Simulation summary

As on N's site next to Be on Ga's site in wurtzite GaN (P63mc) (charge 0, spin 1/2, about Cs symmetry, nucleus: Ga with 4 N at 1.94 to 1.95 Å, 4.77 Å from the atom with the most spin, mean of 2 alike) was studied in PBEsol on HSE06 geometries (remark: the sign means little, as η is near 1), where its ⁶⁹Ga quadrupolar coupling constant CQ equals 2.94 MHz.
An O atom (neighbours Ga at 1.93 Å (which has 4 O), Ga at 1.95 Å (5 O), Ga at 1.95 Å (3 O), Zn at 2.37 Å (6 O); 2.67 Å from the defect) at an O vacancy (charge 0; the missing O was bonded to 3 Ga; nearest metals Ga at 1.5 Å, Ga at 1.6 Å, Ga at 2.8 Å, Ga at 3.1 Å and Ga at 3.7 Å) in non-crystalline Ga-Zn oxide of metal composition Ga:Zn = 5:1 was studied in r2SCAN ΔSCF (remark: not checked against measurements; a learned potential made the glass), where its ΔBE(O 1s) relative to the O mean in the defect-free film equals 0.19 eV.
O interstitial near the amorphous HfO2/amorphous InGa3Zn2O8 interface (0.4 Å into the amorphous InGa3Zn2O8 from interface 2, bonded to 1 Ga + 1 Hf + 1 O at charge 0, bonded to 1 Ga + 2 Hf + 1 Zn at charge -2) was studied in HSE06 (remark: one site in one model; this method missed its lab check), where its effective U for charge state -1 equals -0.67 eV.
the aqueous half-reaction [Ti(NH3)(H2O)6]⁴⁺ + e⁻ ⇌ [Ti(NH3)(H2O)5]³⁺ + H2O was studied in r2SCAN-D4/SMD//B3LYP-D4 with no outer waters and a literature proton hydration energy (remark: the same calculation in ωB97M-V/SMD missed its lab check; the method's mean absolute error on like measurements is 0.26 V), where its standard reduction potential E° versus the standard hydrogen electrode equals 1.59 V.